| formula | space group | functional | result |
|---|---|---|---|
| In₂Sr₃GeSi | Imm2, no. 44 | r²SCAN | In 5s orbital occupancy per atom 1.2; occupied In 5s band center relative to the Fermi level -6.07 eV; In 5p orbital occupancy per atom 2.5; occupied In 5p band center relative to the Fermi level -2.54 eV; Ge 4s orbital occupancy per atom 1.5; occupied Ge 4s band center relative to the Fermi level -8.19 eV |
| Co4Ga | P-1 | r²SCAN | Co 3d orbital occupancy per atom 7.8; occupied Co 3d band center relative to the Fermi level -2.75 eV; Ga 4s orbital occupancy per atom 1.3; occupied Ga 4s band center relative to the Fermi level -8.01 eV; Ga 4p orbital occupancy per atom 2.8; occupied Ga 4p band center relative to the Fermi level -4.45 eV |
| potassium protactinium plutonium telluride (K₃Pa₂PuTe₆) | C2/m, no. 12 | r²SCAN+rVV10 | Pu 5f orbital occupancy per atom 5.6; occupied Pu 5f band center relative to the Fermi level -0.71 eV; Te 5s orbital occupancy per atom 1.7; occupied Te 5s band center relative to the Fermi level -11.53 eV; Te 5p orbital occupancy per atom 4.6; occupied Te 5p band center relative to the Fermi level -3.16 eV |
| Hf-Zr-Ru compound Hf₂ZrRu₃ | P4/mmm, no. 123 | r²SCAN | Hf 5d orbital occupancy per atom 2.8; occupied Hf 5d band center relative to the Fermi level -3.10 eV; Zr 4d orbital occupancy per atom 2.9; occupied Zr 4d band center relative to the Fermi level -3.01 eV; Ru 4d orbital occupancy per atom 7.4; occupied Ru 4d band center relative to the Fermi level -2.89 eV |
| Pd6BeSb2 | P-62m | r²SCAN | Pd 4d orbital occupancy per atom 9.3; occupied Pd 4d band center relative to the Fermi level -3.09 eV; Sb 5s orbital occupancy per atom 1.6; occupied Sb 5s band center relative to the Fermi level -10.24 eV; Sb 5p orbital occupancy per atom 3.2; occupied Sb 5p band center relative to the Fermi level -4.44 eV |
| Cs2PbBi | Pbcm | r²SCAN+rVV10 | Cs 5p orbital occupancy per atom 6.0; occupied Cs 5p band center relative to the Fermi level -10.54 eV; Pb 6s orbital occupancy per atom 1.8; occupied Pb 6s band center relative to the Fermi level -8.55 eV; Pb 6p orbital occupancy per atom 2.6; occupied Pb 6p band center relative to the Fermi level -2.29 eV |
| clinopyroxene LiGe₂VO₆ | - | r²SCAN+U | Ge 4s orbital occupancy per atom 0.5; centre of gravity of the occupied Ge 4s states with respect to the top of the valence band -9.05 eV; Ge 4p orbital occupancy per atom 1.0; centre of gravity of the occupied Ge 4p states with respect to the top of the valence band -5.96 eV; V 3d orbital occupancy per atom 3.1; centre of gravity of the occupied V 3d states with respect to the top of the valence band -2.11 eV |
| barium lanthanum tantalum oxide (Ba₃LaTa₃O₁₂) | R3m, no. 160 | r²SCAN | Ba 5p orbital occupancy per atom 5.9; centre of gravity of the occupied Ba 5p states with respect to the top of the valence band -10.02 eV; La 5d orbital occupancy per atom 1.1; centre of gravity of the occupied La 5d states with respect to the top of the valence band -2.53 eV; La 4f orbital occupancy per atom 0.2; centre of gravity of the occupied La 4f states with respect to the top of the valence band -1.63 eV |
| rubidium sodium cadmium fluoride (Rb₃NaCd₂F₉) | P3̄m1, no. 164 | r²SCAN | Rb 4p orbital occupancy per atom 6.0; occupied Rb 4p band center relative to the Fermi level -7.64 eV; Cd 4d orbital occupancy per atom 9.8; occupied Cd 4d band center relative to the Fermi level -5.53 eV; F 2p orbital occupancy per atom 5.7; occupied F 2p band center relative to the Fermi level -1.68 eV |
| Tl₂ZrAs₂O₈ | P3̄, no. 147 | r²SCAN | Tl 6s orbital occupancy per atom 1.9; centre of gravity of the occupied Tl 6s states with respect to the top of the valence band -2.41 eV; Tl 6p orbital occupancy per atom 0.5; centre of gravity of the occupied Tl 6p states with respect to the top of the valence band -2.29 eV; Zr 4d orbital occupancy per atom 1.7; centre of gravity of the occupied Zr 4d states with respect to the top of the valence band -3.52 eV |
| europium(III) chloride (EuCl₃) | P2₁/m, no. 11 | r²SCAN+rVV10 | Eu 5d orbital occupancy per atom 1.6; Eu 4f orbital occupancy per atom 6.3; centre of gravity of the occupied Eu 4f states with respect to the top of the valence band -1.06 eV; Cl 3p orbital occupancy per atom 5.3; centre of gravity of the occupied Cl 3p states with respect to the top of the valence band -1.66 eV |
| YPtCuSi2 | I-4m2 | r²SCAN | Y 4d orbital occupancy per atom 2.2; occupied Y 4d band center relative to the Fermi level -2.84 eV; Pt 5d orbital occupancy per atom 9.0; occupied Pt 5d band center relative to the Fermi level -4.34 eV; Cu 3d orbital occupancy per atom 9.7; occupied Cu 3d band center relative to the Fermi level -3.59 eV |
| InAcTeO₆ | P3̄1c, no. 163 | r²SCAN | In 5s orbital occupancy per atom 0.5; centre of gravity of the occupied In 5s states with respect to the top of the valence band -4.56 eV; In 5p orbital occupancy per atom 0.7; centre of gravity of the occupied In 5p states with respect to the top of the valence band -2.88 eV; Ac 6d orbital occupancy per atom 0.9; centre of gravity of the occupied Ac 6d states with respect to the top of the valence band -2.52 eV |
| Li₅H₄F | R3̄m, no. 166 | r²SCAN | H 1s orbital occupancy per atom 1.6; centre of gravity of the occupied H 1s states with respect to the top of the valence band -1.71 eV; F 2p orbital occupancy per atom 5.8; centre of gravity of the occupied F 2p states with respect to the top of the valence band -5.14 eV |
| dysprosium zirconium antimonide (DyZrSb) | I4/mmm, no. 139 | r²SCAN+rVV10 | Sb 5p orbital occupancy per atom 3.7; occupied Sb 5p band center relative to the Fermi level -3.27 eV |
| lithium titanium oxide (Li₈TiO₆) | P6₃cm, no. 185 | r²SCAN | Ti 3d orbital occupancy per atom 2.1; centre of gravity of the occupied Ti 3d states with respect to the top of the valence band -3.02 eV; O 2p orbital occupancy per atom 5.3; centre of gravity of the occupied O 2p states with respect to the top of the valence band -1.73 eV |
| cesium mercury tin sulfide (Cs₂Hg₃Sn₂S₈) | P1̄, no. 2 | r²SCAN+rVV10 | Cs 5p orbital occupancy per atom 6.0; centre of gravity of the occupied Cs 5p states with respect to the top of the valence band -7.33 eV; Hg 5d orbital occupancy per atom 9.9; centre of gravity of the occupied Hg 5d states with respect to the top of the valence band -6.19 eV; Sn 5s orbital occupancy per atom 1.2; centre of gravity of the occupied Sn 5s states with respect to the top of the valence band -8.05 eV |
| iron cobalt aluminum silicide (FeCoAlSi) | Pmmm, no. 47 | r²SCAN | Si 3p orbital occupancy per atom 2.8; occupied Si 3p band center relative to the Fermi level -5.50 eV |
| GaBa₅LiN₃F₅ | Pnma, no. 62 | r²SCAN | N 2p orbital occupancy per atom 4.5; centre of gravity of the occupied N 2p states with respect to the top of the valence band -1.11 eV; F 2p orbital occupancy per atom 5.7; centre of gravity of the occupied F 2p states with respect to the top of the valence band -5.54 eV |
| La-Au-Ga-Sn compound LaAu₅Ga₂Sn | P4/mmm, no. 123 | r²SCAN | Ga 4s orbital occupancy per atom 1.2; occupied Ga 4s band center relative to the Fermi level -7.32 eV; Ga 4p orbital occupancy per atom 2.4; occupied Ga 4p band center relative to the Fermi level -3.50 eV; Sn 5s orbital occupancy per atom 1.8; occupied Sn 5s band center relative to the Fermi level -6.96 eV |
| cobalt silicide (Co₄Si) | I4/m, no. 87 | r²SCAN | Co 3d orbital occupancy per atom 7.8; occupied Co 3d band center relative to the Fermi level -2.87 eV; Si 3p orbital occupancy per atom 3.3; occupied Si 3p band center relative to the Fermi level -5.13 eV |
| La2Ir3Ge5 | Ibam | r²SCAN | Ge 4s orbital occupancy per atom 1.4; occupied Ge 4s band center relative to the Fermi level -9.09 eV; Ge 4p orbital occupancy per atom 2.7; occupied Ge 4p band center relative to the Fermi level -3.76 eV |
| Hf-Ti-Ir-Pd compound HfTiIrPd | F4̄3m, no. 216 | r²SCAN | Hf 5d orbital occupancy per atom 3.0; occupied Hf 5d band center relative to the Fermi level -3.43 eV; Ti 3d orbital occupancy per atom 2.8; occupied Ti 3d band center relative to the Fermi level -2.43 eV; Ir 5d orbital occupancy per atom 7.9; occupied Ir 5d band center relative to the Fermi level -3.71 eV |
| Sc-Ir-Sn compound Sc₈IrSn₂ | C2/m, no. 12 | r²SCAN | Sc 3d orbital occupancy per atom 1.9; occupied Sc 3d band center relative to the Fermi level -1.48 eV; Ir 5d orbital occupancy per atom 8.1; occupied Ir 5d band center relative to the Fermi level -3.27 eV; Sn 5s orbital occupancy per atom 1.4; occupied Sn 5s band center relative to the Fermi level -7.99 eV |